Simulation summary

Formula & Symmetry & Theory & Mean distance from the Ga site to its 6 nearest neighbours [Å] \\
\hline
ordered Sc₀.₆Ga₀.₄N & C2/m, monoclinic & PBEsol & 2.169 \\
ordered Sc₀.₅Ga₀.₅N & C2/m, monoclinic & PBE & 2.188 \\
Ga1 La2 O6 Sc1 & P2₁/c, monoclinic & PBEsol & 1.997 \\
GaSiGe2 & P2 & LDA & 2.640 \\
Ga2 Ge2 Te5 & Cm, monoclinic & PBE & 2.947 \\
Al1 Ga1 N4 Sc2 & C2/m, monoclinic & PBE & 2.163 \\
Ga5 In1 N6 & P2/m, monoclinic & PBEsol & 2.136 \\
Ga1 N6 Sc3 Y2 & Cm, monoclinic & PBE & 2.309 \\